Calculated properties

HSE03 gives NiCo2Sn2 [P3m1] a frequency of the lowest Γ-point optical mode (negative values denote imaginary frequencies) of 81.46 cm⁻¹.
PBEsol gives Au2TaZr5 [P-4m2, tetragonal] a mean atomic volume of 19.6 Å³ per atom.
HSE06+D3(BJ) predicts that ZrTiTe4 [P2/m] (-3% uniaxial strain along [001], other dimensions held) (remark: without LO-TO splitting) has a maximum zone-center phonon frequency (no LO-TO splitting) of 290 cm⁻¹.
PBEsol+DMFT predicts that C4MoSi2W [P3m1, trigonal] has a largest lasting magnetic moment of any d shell in the paramagnetic regime of 0.161 μB, a max. d-shell μ_inst of 1.724 μB and a quasiparticle mass enhancement of 1.079.
HSE06 gives Li2Na2SSe [P4mm, tetragonal] a lattice parameter a of 4.101 Å, a cell parameter along the c axis of 6.649 Å, a D_calc of 2.537 g/cc and a mean nearest-neighbor separation of 2.618 Å.
PET-OMat-S (machine-learned potential) gives Sc4PAsBi2 [P2/m] a bulk modulus K of 71 GPa.
PBEsol gives Ga3InP3Sb [P3m1, trigonal] a bulk modulus K of 67 GPa.
PBEsol gives Ti2PtPdSi2 [Pmn21] a mean atomic volume of 14.5 Å³ per atom.
PBEsol predicts that AsNaZn [P-6m2, hexagonal] has a mean atomic volume of 22.4 Å³ per atom.
PBEsol gives MgO4Ti2 spinel [Fd-3m, cubic] (+2% (110) biaxial strain) (remark: without LO-TO splitting) a maximum zone-center phonon frequency (no LO-TO splitting) of 628 cm⁻¹.
r2SCAN gives CORu2 [I4_1/amd, tetragonal] a DOS within ~0.2 eV of E_F of 0.797 states/eV per atom.
HSE06 predicts that Ba2RuSe6Sr [R-3, rhombohedral] has a DOS within ~0.2 eV of E_F of 0.410 states/eV per atom, a spin polarization near the Fermi level of -80.16 % and a largest single-site spin moment (m_max) of 1.817 μB.